Computed values

- ScZrRh2 (space group Fm-3m), (110) surface, 11.4 Å film: TM (remark: doubtful: it includes the strain energy of another functional's geometry) surface energy 1.80 J/m2
- Cu2Al (0 0 1) (space group I4_1/amd, tetragonal), 16.7 Å thin film: PET-OMat-S (machine-learned potential) surface energy 1.43 J/m2
- Sc2O (1 0 0) (space group I4_1/amd, tetragonal), 10.9 Å thin film: MACE-MPA-0 (machine-learned potential) surface energy 1.07 J/m2
- RuRh2Co (1 1 0) (space group P4/mmm, tetragonal), 7.5 Å thin film: DFT (LDA) (remark: doubtful: it includes the strain energy of another functional's geometry) surface energy 3.11 J/m2
- SrSbS2I (space group P21/m), (110) surface, 12.6 Å film: HISS (remark: doubtful: it includes the strain energy of another functional's geometry) surface energy 0.11 J/m2
- RhNiAl2 (1 1 0) (space group Fm-3m, cubic), 8.3 Å thin film: HSE03+SOC (remark: doubtful: it includes the strain energy of another functional's geometry) surface energy 1.59 J/m2
- NiCuAl3 (11-20) (space group R3m, rhombohedral), 4.2 Å thin film: r2SCAN+rVV10 surface energy 1.71 J/m2
- NiBi (1 0 0) (space group Cmcm, orthorhombic), 3.7 Å thin film: r2SCAN+rVV10 surface energy 0.69 J/m2
- Sc2ZrZn (1 1 0) (space group P4/mmm, tetragonal), 6.8 Å thin film: DFT-PBEsol surface energy 1.45 J/m2
- CuZnGaSe3 (space group Cm), (010) surface, 4.0 Å film: MS1 (remark: doubtful: it includes the strain energy of another functional's geometry) surface energy 0.26 J/m2
- La3Pt2Si4 (0 0 1) (space group C2/m, monoclinic), 8.3 Å thin film: PET-OMat-S (machine-learned potential) surface energy 0.96 J/m2
- AuAg5Zn6 (0 1 0) (space group Cmmm, orthorhombic), 19.7 Å thin film: DFT (LDA) (remark: doubtful: it includes the strain energy of another functional's geometry) surface energy 1.53 J/m2